Computed values

(101) surface of α-cristobalite SiO2 with 4.9 Q³ silanols/nm², band of the Si-O stretch of OH bonded to Si (one mode per cell) at the reacting site after the step O-H* + Ir(EtCp)(cod) → O-Ir(cod)* + EtCpH (cod = 1,5-cyclooctadiene), cell covering 1.6 square nanometres; rev-vdW-DF2 (remark: such values missed their lab check in r2SCAN+rVV10; the product may have lower forms); harmonic wavenumber: 893 cm-1